Computed values

| Crystal | Space group | Case | Theory | Result | observed |
|---|---|---|---|---|---|
| fluorite CaF2 | - | (111) facet, 12.6 Å film | r²SCAN | calculated bandgap energy 7.61 eV | bulk CaF2 (fluorite, Fm-3m): band gap = 12.0 eV |
| SnGeO4 | Cmmm | (010) surface, 9.8 Å film | PBEsol | γ_surf 1.20 J/m^2 | - |